Calculated properties

Task: estimate the r2SCAN result for a neutral vacancy on the nitrogen sublattice in Ge1 In1 N2 Zr4 (P-6m2) (32-atom supercell).
Answer: mean radial shift ⟨Δr⟩ of the defect's first neighbours (negative if inward) 0.047 Å and displacement d_max of the most displaced host atom 0.059 Å

Task: estimate the r2SCAN result for neutral antisite scandium on the aluminum sublattice in Al1 Mg4 Sc5 (P4/mmm) (40-atom supercell).
Answer: mean radial shift ⟨Δr⟩ of the defect's first neighbours (negative if inward) 0.084 Å and displacement d_max of the most displaced host atom 0.095 Å

Task: estimate the HSE06 result for a neutral Se-on-S antisite in Pb7S2Se2Te3 (C2/m) (42-atom cell).
Answer: mean radial shift ⟨Δr⟩ of the defect's first neighbours (negative if inward) 0.060 Å and displacement d_max of the most displaced host atom 0.063 Å

Q: What does r2SCAN give for a neutral vacancy on the silver sublattice in Ag1 B1 Ge1 O4 (I-4) (28-atom supercell)?
A: The mean radial shift ⟨Δr⟩ of the defect's first neighbours (negative if inward) is 0.010 Å and the displacement d_max of the most displaced host atom is 0.045 Å.

Task: estimate the r2SCAN result for neutral antisite tantalum on the nickel sublattice in Ni4 Rh1 Ta1 (F-43m) (24-atom supercell).
Answer: mean radial shift ⟨Δr⟩ of the defect's first neighbours (negative if inward) 0.030 Å and displacement d_max of the most displaced host atom 0.154 Å

Q: What does r2SCAN give for a neutral Sc vacancy (8-fold site) in Sc4Ag2CuAl (R-3m) (32-atom cell)?
A: The mean radial shift ⟨Δr⟩ of the defect's first neighbours (negative if inward) is -0.113 Å and the displacement d_max of the most displaced host atom is 0.363 Å.

Task: estimate the r2SCAN result for neutral antisite nickel on the cobalt sublattice in Al4 Co1 Ni2 Ru1 (P4/mmm) (32-atom supercell).
Answer: mean radial shift ⟨Δr⟩ of the defect's first neighbours (negative if inward) 0.013 Å and displacement d_max of the most displaced host atom 0.022 Å

Q: What does r2SCAN give for a neutral vacancy on the nitrogen sublattice in Ba1 Cu1 N1 (P42/mmc) (24-atom supercell)?
A: The mean radial shift ⟨Δr⟩ of the defect's first neighbours (negative if inward) is 0.046 Å and the displacement d_max of the most displaced host atom is 0.046 Å.

Q: What does r2SCAN give for a neutral vacancy on the oxygen sublattice in Au1 Ba2 O6 Y1 (Fm-3m) (40-atom supercell)?
A: The mean radial shift ⟨Δr⟩ of the defect's first neighbours (negative if inward) is -0.124 Å and the displacement d_max of the most displaced host atom is 0.235 Å.

Task: estimate the r2SCAN result for a neutral vacancy on the ruthenium sublattice in Ru1 V2 (I4/mmm) (27-atom supercell).
Answer: mean radial shift ⟨Δr⟩ of the defect's first neighbours (negative if inward) -0.076 Å and displacement d_max of the most displaced host atom 0.076 Å

Q: What does r2SCAN+D3(BJ) give for a neutral vacancy on the selenium sublattice (site 7 of 9) in Pt3 S1 Se9 Sn2 (P3m1) (45-atom supercell)?
A: The mean radial shift ⟨Δr⟩ of the defect's first neighbours (negative if inward) is 0.024 Å and the displacement d_max of the most displaced host atom is 0.621 Å.

Task: estimate the r2SCAN result for a neutral Au-on-Y antisite in Y2Pt3AuAl4 (P-4m2) (30-atom cell).
Answer: mean radial shift ⟨Δr⟩ of the defect's first neighbours (negative if inward) -0.016 Å and displacement d_max of the most displaced host atom 0.073 Å

Task: estimate the r2SCAN result for neutral antisite iron on the niobium sublattice in Co4 Fe1 Nb1 (F-43m) (24-atom supercell).
Answer: mean radial shift ⟨Δr⟩ of the defect's first neighbours (negative if inward) -0.035 Å and displacement d_max of the most displaced host atom 0.036 Å

Q: What does r2SCAN give for a neutral Sb-on-In antisite (site 3 of 5) in In5GaP4Sb2 (P3m1) (36-atom cell)?
A: The mean radial shift ⟨Δr⟩ of the defect's first neighbours (negative if inward) is 0.130 Å and the displacement d_max of the most displaced host atom is 0.337 Å.

Task: estimate the r2SCAN result for a neutral vacancy on the germanium sublattice in Ge3 Si1 (R-3) (64-atom supercell).
Answer: mean radial shift ⟨Δr⟩ of the defect's first neighbours (negative if inward) -0.406 Å and displacement d_max of the most displaced host atom 1.194 Å

Task: estimate the r2SCAN result for a neutral Sr vacancy (next to 4 Cu and 10 Sn) in Sr3Cu2Sn7 (P2/m) (24-atom cell).
Answer: mean radial shift ⟨Δr⟩ of the defect's first neighbours (negative if inward) -0.054 Å and displacement d_max of the most displaced host atom 0.605 Å